First-principles data

Compound & Space group & Case & Theory & Result \\
\hline
MgCd$_{3}$Te$_{4}$ (magnesium cadmium telluride) & Cm & Cm ordered phase, 46% dissimilar pairs & DFT-PBEsol & mass per unit volume 5.318 g/cc; ⟨d$_{NN}$⟩ 2.798 Å; unit-cell parameter a 15.00 Å; cell parameter along the b axis 9.154 Å; c-axis length 10.91 Å; lattice parameter β (conventional cell) 133.4 deg \\
CuAlTe$_{2}$ (copper aluminum telluride) & R-3m & - & DFT-PBEsol & E$_{f}$ -0.15 eV/atom \\
SiGe5N8 & I-4 & -0.75% biaxial strain in the (001) plane & PET-MAD-S 1.6 (machine-learned potential) & strain energy 1.093 meV per atom; mean biaxial stress (tension positive) -2.137 GPa \\
TiSnS$_{2}$Se$_{2}$ & - & two-dimensional crystal, both in-plane lattice constants changed by +3% & revPBE & DOS at E$_{F}$ 0.224 states/eV per atom \\